{"formula": "Ti2Ge", "sg": "No. 140", "xc": "r2SCAN+rVV10", "calculated Eg [eV]": 0.00}
{"formula": "La3Al5O12 garnet", "xc": "HSE06 hybrid DFT", "calculated Eg [eV]": 5.20}
{"formula": "Mo15Se19", "sg": "No. 176", "xc": "r2SCAN meta-GGA", "calculated Eg [eV]": 0.00}
{"formula": "NiV15Si8O56", "sg": "No. 146", "xc": "HSEsol", "calculated Eg [eV]": 2.12}